Simulation summary

Calculations on a SrCoRuGe2(100) slab [I-4m2] (thickness t = 4.1 Å) with PBEsol (remark: doubtful: this method may have relaxed the cell to another structure than the given one) yield a largest local magnetic moment (spin contribution) of 1.083 Bohr magnetons.
Calculations on Ba3SmInS6 [R-3c] with PBEsol yield a largest local magnetic moment (spin contribution) of 5.238 Bohr magnetons.
Calculations on a CdCo2F6(11-20) slab [P-31m] (thickness t = 10.3 Å) with BLYP yield a largest local magnetic moment (spin contribution) of 2.660 Bohr magnetons.
Calculations on CrF5 (chromium(V) fluoride) [C2/c] with LDA+U (remark: doubtful: the run may have ended in a false, metastable or unconverged electronic or spin state) yield a largest local magnetic moment (spin contribution) of 1.204 Bohr magnetons.